DFT results

A surface Ru atom (bonded to 9 Ru, and to Ti of the adsorbate; level with the adsorbate-free surface's top heavy atom) beside the adsorbed product of the step TiCl4 → TiCl3* + Cl* on pristine Ru(0001) (surface coverage 0.99 nm⁻²) was studied in PBEsol ΔSCF on r2SCAN+rVV10 geometries (remark: its lab check passed, but had no case like this; the product may have lower forms), where its core-level Ru 3d5/2 binding energy (from the Fermi level, calibrated to one measured line) equals 279.60 eV and its core-level Ru 3d5/2 binding-energy shift (relative to the substrate's own line) equals -0.40 eV.